Calculated properties

Task: estimate the CCSD(T)//ωB97X-D3(BJ) result for the gas-phase ion-pair dissociation e⁻ + C2F5 → C2F4⁺ + F⁻ + e⁻ (parent molecule: pentafluoroethyl radical) (remark: not checked against measurements).
Answer: thermochemical threshold at 0 K 9.80 eV

Q: What does PBE0-D3(BJ)//ωB97X-D3(BJ) give for the gas-phase dissociative ionization e⁻ + SnMe(NH2)3 → SnMe(NH2)2 + NH2⁺ + 2 e⁻ (remark: not checked against measurements)?
A: The thermochemical threshold at 0 K is 14.11 eV.

Q: What does ωB97M-V//ωB97X-D3(BJ) give for the gas-phase dissociative electron attachment e⁻ + Hf(NMe2)3(NEtMe) → Hf(NMe2)2(NEtMe) + NMe2⁻ (remark: not checked against measurements)?
A: The thermochemical threshold at 0 K is 3.73 eV.

Q: What does r2SCAN-D4//ωB97X-D3(BJ) give for gas-phase I⁺ formation via e⁻ + MnI → Mn + I⁺ + 2e⁻ (remark: not checked against measurements; includes a large, rough spin-orbit shift)?
A: The thermochemical threshold at 0 K is 13.19 eV.

Q: What does CCSD(T)//ωB97X-D3(BJ) give for the gas-phase ion-pair dissociation e⁻ + TeO3 → TeO2⁺ + O⁻ + e⁻ (remark: not checked against measurements; spin-contaminated)?
A: The thermochemical threshold at 0 K is 11.43 eV.

Q: What does PBE0-D3(BJ)//ωB97X-D3(BJ) give for the gas-phase dissociative ionization e⁻ + BBr3(PMe3) → BBr2(PMe3)⁺ + Br + 2 e⁻ (remark: not checked against measurements)?
A: The thermochemical threshold at 0 K is 9.39 eV.

Task: estimate the ωB97M-V//ωB97X-D3(BJ) result for the gas-phase dissociative electron attachment e⁻ + TaF4(OtBu) → TaF3(OtBu) + F⁻ (remark: not checked against measurements).
Answer: thermochemical threshold at 0 K 2.73 eV

Task: estimate the B2GP-PLYP-D3(BJ)//ωB97X-D3(BJ) result for the gas-phase DEA reaction CuCl(NH3) + e⁻ → Cu(NH3)⁻ + Cl (remark: not checked against measurements).
Answer: thermochemical threshold at 0 K 4.68 eV